Computed values

orthorhombic Ni5Ag (No. 65) by DFT-r2SCAN → atomic volume 11.6 Å³ per atom
trigonal PdAg2F6 (No. 162) by PET-MAD-S 1.6 (machine-learned potential) → atomic volume 14.2 Å³ per atom
Cu2InAlS4 (I-42m) by PET-OMAD-S (machine-learned potential) → c44 38.65 GPa, Poisson's ratio (Hill) 0.346, v_L (polycrystal) 5.231 km/s, shear sound speed (polycrystalline) 2.536 km/s, θ_D from elastic constants 316.2 K
rhombohedral K3Ag3Sb2 (No. 166) by DFT-PBEsol (remark: doubtful: two programs disagree under PBEsol) → Poisson's ratio (Hill) 0.287, shear sound speed (polycrystalline) 1.525 km/s, θ_D from elastic constants 163.1 K